[DFT (PBEsol)] Zn17Lu2 [R-3m, no. 166], +1.6% biaxial strain in the (0001) plane: density of states within about 0.4 eV of the Fermi level = 0.233 states/eV per atom, energy relative to the unstrained cell = 4.889 meV/atom, mean in-plane stress, positive in tension = 3.161 GPa
[r2SCAN+D3(BJ)] Nb2W2Se7Te [Pm, no. 6], -1.5% biaxial strain in the (001) plane: density of states within about 0.4 eV of the Fermi level = 0.424 states/eV per atom, energy relative to the unstrained cell = 6.347 meV/atom, mean in-plane stress, positive in tension = -3.211 GPa
[DFT (PBE)] GaNi4V4Si3 [P-43m, no. 215], on the lattice of V4Ni4SnSi3 (remark: doubtful): density of states within about 0.4 eV of the Fermi level = 0.905 states/eV per atom, spin polarisation near the Fermi level = 67.08 %
[DFT (PBEsol)] Mg2HgIn2Ga [Pm]: density of states within about 0.4 eV of the Fermi level = 0.385 states/eV per atom
[DFT (PBEsol)] IrRuO4 [P21/c, no. 14], -4.5% biaxial strain in the (001) plane, other dimensions held: density of states within about 0.4 eV of the Fermi level = 0.494 states/eV per atom, energy relative to the unstrained cell = 99.58 meV/atom, mean in-plane stress, positive in tension = -40.56 GPa
[r2SCAN meta-GGA] TiNb2HfSi8 [Amm2, no. 38]: density of states within about 0.4 eV of the Fermi level = 0.376 states/eV per atom
[AM05] Au2MgP [Pnma, no. 62], on the lattice of MgNi2P: density of states within about 0.4 eV of the Fermi level = 0.267 states/eV per atom
[BLYP] Ti4Ir7Co [C2/m]: density of states within about 0.4 eV of the Fermi level = 1.235 states/eV per atom
[DFT (PBEsol)] Mo5B6 [Cmmm, no. 65]: density of states within about 0.4 eV of the Fermi level = 0.398 states/eV per atom, shear modulus (Hill average) = 204.3 GPa, Young's modulus (Hill average) = 507.6 GPa, Poisson's ratio (Hill average) = 0.242, longitudinal speed of sound in a polycrystal = 8.429 km/s, transverse speed of sound in a polycrystal = 4.917 km/s
[DFT (PBE)] W2GeSi3 [Cmmm, no. 65]: density of states within about 0.4 eV of the Fermi level = 0.161 states/eV per atom
[DFT (PBE)] YFeAsS [P4/nmm, no. 129], spins alternating (001) planes: density of states within about 0.4 eV of the Fermi level = 0.596 states/eV per atom, largest spin moment on one atom = 1.919 μB, energy relative to the ferromagnetic start = 2.07 meV per Fe atom
[DFT-LDA] Sn2CuAu [P3m1, no. 156], +2% uniaxial strain along [0001], other dimensions held: density of states within about 0.4 eV of the Fermi level = 0.327 states/eV per atom, uniaxial stress, positive in tension = 3.643 GPa
[DFT (PBEsol)] Ni4Pd8PtCo3 [R3m, no. 160], at 16 GPa: density of states within about 0.4 eV of the Fermi level = 1.261 states/eV per atom, spin polarisation near the Fermi level = -51.03 %, largest spin moment on one atom = 1.944 μB
[DFT-LDA] CoTiSi [Pnma, no. 62]: density of states within about 0.4 eV of the Fermi level = 0.753 states/eV per atom
[r2SCAN meta-GGA] Co3La7 [P63mc, no. 186], on the lattice of La7Pd3: density of states within about 0.4 eV of the Fermi level = 1.177 states/eV per atom
[r2SCAN+D3(BJ)] ReMo2WS8 [Pmm2, no. 25], +1% uniaxial strain along [100]: density of states within about 0.4 eV of the Fermi level = 0.236 states/eV per atom, energy relative to the unstrained cell = 0.872 meV/atom, uniaxial stress, positive in tension = 1.450 GPa
[DFT-LDA] Sn2Mo2SSe7 [P3m1]: density of states within about 0.4 eV of the Fermi level = 0.483 states/eV per atom
[DFT (PBEsol)] B2NAs [Pm, no. 6]: density of states within about 0.4 eV of the Fermi level = 0.139 states/eV per atom
[DFT-LDA] Ni4CoSi10 [C2/m, no. 12]: density of states within about 0.4 eV of the Fermi level = 0.238 states/eV per atom
[DFT (PBEsol)] Nb3AsP2 [Cm, no. 8], +4.5% biaxial strain in the (001) plane: density of states within about 0.4 eV of the Fermi level = 0.308 states/eV per atom, energy relative to the unstrained cell = 57.91 meV/atom, mean in-plane stress, positive in tension = 12.60 GPa
[DFT (PBEsol)] Al3Pd5 [Pbam, no. 55], +1.5% biaxial strain in the (010) plane: density of states within about 0.4 eV of the Fermi level = 0.331 states/eV per atom, energy relative to the unstrained cell = 5.352 meV/atom, mean in-plane stress, positive in tension = 3.807 GPa
[optB88-vdW] Nb2LiO5 [Pnma, no. 62], on the lattice of LiV2O5 (remark: doubtful: a missing or small moment may come from starting with too little spin, or none): density of states within about 0.4 eV of the Fermi level = 0.302 states/eV per atom
[DFT (PBE)] Ti2NbVO8 [Pmmm], -1.5% biaxial strain in the (001) plane: density of states within about 0.4 eV of the Fermi level = 0.409 states/eV per atom, spin polarisation near the Fermi level = 57.54 %, largest spin moment on one atom = 1.036 μB, energy relative to the unstrained cell = 8.835 meV/atom, mean in-plane stress, positive in tension = -8.709 GPa
[DFT (PBEsol)] HfWNb2O8 [C2/m, no. 12], on the lattice of Nb2WVO8: density of states within about 0.4 eV of the Fermi level = 0.490 states/eV per atom